a-Hf0.65Ta0.25Zr0.1O2.12 by r²SCAN+rVV10 (remark: a learned potential made the glass) -> density 8.796 g/cm³, Young's modulus 132 GPa, mean coordination of the cations 6.34, mean bond length 2.082 Å, formation energy -3.53 eV/atom
amorphous Hf57Al31Si6Ti6 oxide by r²SCAN+rVV10 (remark: a learned potential made the glass) -> density 7.150 g/cm³, Young's modulus 150 GPa, mean coordination of the cations 5.69, mean bond length 2.006 Å, formation energy -3.50 eV/atom
amorphous B44Zn39P17 oxide by r²SCAN+rVV10 (remark: a learned potential made the glass) -> density 3.346 g/cm³, Young's modulus 53.5 GPa, mean coordination of the cations 3.79, mean bond length 1.685 Å, formation energy -2.21 eV/atom
a-Se0.78As0.17Ge0.05 by r²SCAN+rVV10 (remark: a learned potential made the glass) -> density 4.271 g/cm³, Young's modulus 13.0 GPa, mean coordination 2.27, mean bond length 2.392 Å, formation energy -0.0110 eV/atom